| crystal | symmetry | system | theory | density of electronic states g(E) within roughly 0.4 eV on either side of the Fermi level [states/eV per atom] |
|---|---|---|---|---|
| V2CN | P4/mmm, #123 | boron-on-carbon substitution, B doping level: 25% | rSCAN | 0.575 |
| Ga2InAsSb2 | P3m1, #156 | tin-on-antimony substitution (next to 1 Ga and 3 In), 1/8 substitution | r²SCAN | 0.102 |
| gamma-TiCu | - | - | GGA-PBE | 0.622 |
| Pd6ZnPb | P4/mmm, #123 | silver-on-lead substitution, 1/4 substitution | LDA | 0.860 |
| NbMo3C2N2 | P3m1, #156 | boron-on-carbon substitution (next to 6 Mo), 1/8 substitution | GGA-PBE | 0.318 |
| bcc Nb | - | - | vdW-DF-cx | 1.353 |
| W3Ge2Si4 | Fmm2, #42 | neutral tungsten vacancy defect (next to 2 Ge and 8 Si), 27-atom supercell | TPSS | 0.190 |
| CuPt-ordered Ga2AsSb | - | - | GGA-PBE | 0.056 |
| NiCuAl3 | P3m1, #156 | palladium-on-nickel substitution (site 3 of 3), 1/9 substitution | r²SCAN | 0.187 |
| SiSn | R3m, #160 | - | GGA-PBE | 0.131 |
| C5Si7 | P3m1, #156 | - | GGA-PBEsol | 0.181 |
| Zr2AlN | P6_3/mmc, #194 | - | GGA-PBE | 0.382 |